Simulation summary

r²SCAN+rVV10 run on H-Ge(110) surface with each top Ge atom singly terminated, etch step (*Ge)(*GeH)2Ge• + SF4(g) → (*Ge)(*GeH)2GeF + SF3(g) (the dangling bond taking F from SF4), 1.36 nm² cell (remark: a structure isn't fully relaxed) finished: change in perpendicular dipole moment per cell from the starting surface to the end of the step (positive towards the vacuum, any evolved gas removed) = -0.14 e Å
r²SCAN+rVV10 run on AlN(11-20), otherwise clean, reaction H2(g) + C2H5* → H* + C2H6(g) (exchange with a surface group; the molecule's H atom bonds to the surface group's C atom, and the rest of the molecule stays on the surface) at a surface Al atom, a neighbouring N bears H, 1.07 nm² cell finished: post-step minus pre-step surface dipole moment per cell (outward positive, any released gas excluded) = -0.01 e Å
r²SCAN+rVV10 run on a-SiO2 (1.4 free OH nm⁻²), etch step (*O)Si(OH)3 + H2O(g) → *OH + Si(OH)4(g) (H2O breaking the last Si-O back bond, with a neighbouring group of the surface as the proton's relay; once the site has reacted with 2 H2O), at the Si that starts bonded to O at 1.62, O at 1.63, O at 1.63 and O at 1.64 Å, whose 1.64 Å bond breaks, 1.45 nm² cell (remark: one patch of a glass that a learned potential made; one site of one small amorphous model; the surface is metastable, as it has a lower form) finished: change in perpendicular dipole moment per cell from the starting surface to the end of the step (positive towards the vacuum, any evolved gas removed) = 0.10 e Å
r²SCAN+rVV10 run on hydroxylated α-Al2O3(0001) surface bearing 15.3 bridging OH per nm², reaction O-H* + SiBr4 → O-SiBr3* + HBr (first ligand exchange), 1.37 nm² cell finished: post-step minus pre-step surface dipole moment per cell (outward positive, any released gas excluded) = -0.44 e Å
r²SCAN+rVV10 run on Si0.5Ge0.5(100)-(2×1), with one Cl on each dimer atom, etch step (*Ge)SiCl3 + *Ge-Cl → *Ge + *Ge + SiCl4(g) (SiCl4 leaving, with a neighbour's Cl; once the site has reacted with 2 Cl2), at the Si that starts bonded to Cl at 2.07, Cl at 2.07, Cl at 2.08, Cl at 2.68 and Ge at 2.55 Å, whose 2.55 Å bond breaks, 1.22 nm² cell (remark: includes the strain of a crowded layer; may include the relief of strain in an etched pit; one random arrangement of the alloy) finished: change in perpendicular dipole moment per cell from the starting surface to the end of the step (positive towards the vacuum, any evolved gas removed) = 0.09 e Å
r²SCAN+rVV10 run on clean AlAs(001)-c(4×4)β, reaction Al(CH3)3(g) → Al(CH3)2* + CH3* (dissociative adsorption) at the two atoms of one dimer (bare As and bare As), the dimer is the middle one of its block, 1.28 nm² cell finished: outward dipole moment of the cell at the transition state relative to the unreacted surface = 0.46 e Å, TS partial charge on the reacting Al atom (Hirshfeld partitioning) = 0.47 e, TS partial charge on the reacting C atom (Hirshfeld partitioning) = -0.18 e, dipole change Δp along the outward normal, adsorbed products vs. surface before the step = 0.17 e Å
r²SCAN+rVV10 run on monoclinic ZrO2(-111) bearing 4.5 bridging OH per nm² (hydroxylated), reaction O-H* + Si2Cl6 → O-Si(SiCl3)Cl2* + HCl (first ligand exchange; SiCl3 = trichlorosilyl), 1.33 nm² cell (remark: the saddle covers only part of the step) finished: outward dipole moment of the cell at the transition state relative to the unreacted surface = -1.13 e Å, TS partial charge on the reacting O atom (Hirshfeld partitioning) = -0.31 e, TS partial charge on the reacting H atom (Hirshfeld partitioning) = 0.07 e, TS partial charge on the reacting Si atom (Hirshfeld partitioning) = 0.29 e, TS partial charge on the reacting Cl atom (Hirshfeld partitioning) = -0.34 e
r²SCAN+rVV10 run on H-Si(111) surface with each top Si atom singly terminated, etch step (*Si)2SiI2 → the surface without it + SiI2(g) (SiI2 leaving; once the site has reacted with 1 HI), 1.15 nm² cell finished: change in perpendicular dipole moment per cell from the starting surface to the end of the step (positive towards the vacuum, any evolved gas removed) = 0.17 e Å
r²SCAN+rVV10 run on pristine (111) facet of bixbyite-phase In2O3, etch step *In + *OH + HCl(g) → *In-Cl + H2O(g) (HCl turning OH into H2O; once the site has reacted with 1 HCl), 1.78 nm² cell finished: change in perpendicular dipole moment per cell from the starting surface to the end of the step (positive towards the vacuum, any evolved gas removed) = -0.25 e Å
r²SCAN+rVV10 run on clean (110) facet of GaAs, etch step *AsH + HF(g) → F (on 1 Ga) + *AsH-H (HF splitting its H-F bond; once the site has reacted with 1 HF), 1.35 nm² cell finished: outward dipole moment of the cell at the TS relative to the unreacted surface = -0.13 e Å, Δμ_z per cell (surface with adsorbed products − initial surface, z pointing out of the surface) = -0.19 e Å
r²SCAN+rVV10 run on clean (110) facet of GaSb, etch step *SbH2 + *SbH → *Sb + SbH3(g) (SbH3 forming from SbH2 and a neighbouring SbH; once the site has reacted with 3 HCl), 1.58 nm² cell (remark: the path doesn't form the gaseous product) finished: outward dipole moment of the cell at the TS relative to the unreacted surface = -0.08 e Å
r²SCAN+rVV10 run on monolayer MoSe2, etch step F2(g) → 2 F (together on 1 Se) (F2 breaking its F-F bond), 1.51 nm² cell finished: Δμ_z per cell (surface with adsorbed products − initial surface, z pointing out of the surface) = -0.32 e Å